MoAl5 (space group P-1, triclinic), Ge-on-Al substitution (Ge(Al)) (next to 9 Al and 3 Mo), substituted fraction x = 1/30 / r²SCAN / energy of substitution: 1.0 eV
alpha-Si3N4, S-on-N substitution (S(N)) (site 1 of 4), substituted fraction x = 1/16 / r2SCAN+D4 (remark: doubtful: it includes the strain energy of another functional's geometry) / energy of substitution: 6.0 eV
Ti2Nb2CN3 (space group I4/mmm), B substituting for N (next to 2 Nb and 4 Ti), 1 in 12 / PBE (remark: doubtful: it includes the strain energy of another functional's geometry) / energy of substitution: 1.7 eV
GaAl4P5 (space group Cm), Cd substituting for Al (site 1 of 4), 1 in 12 / PBEsol (remark: doubtful: it includes the strain energy of another functional's geometry) / energy of substitution: 2.0 eV
MgB2TiO6 (space group R-3, rhombohedral), Bi-on-Ti substitution (Bi(Ti)), substituted fraction x = 1/4 / MACE-MPA-0 (machine-learned potential) / energy of substitution: 5.9 eV
Ag5PS4Cl2 (space group Amm2), Br substituting for S (4-fold site), 1 in 12 / PET-OMat-S (machine-learned potential) / energy of substitution: 0.5 eV
Si3H, Al-on-Si substitution (Al(Si)) (site 2 of 3) in a sheet, substituted fraction x = 1/24 / MACE-MPA-0 (machine-learned potential) / energy of substitution: 0.6 eV
CsCl-type MnV, In-on-vanadium substitution (In(V)), substituted fraction x = 1/16 / PET-MAD-S 1.6 (machine-learned potential) / energy of substitution: 1.6 eV